Computed values

compound; case; theory; remark; z − z_mid, with z_mid the mid-plane of the sheet [Å]
Bi adatom on a free-standing 1H-MoS2 monolayer with a nearest-neighbour S divacancy in the top layer; at its adsorption site for approach from above; r2SCAN+rVV10; this method missed its lab check; 2.18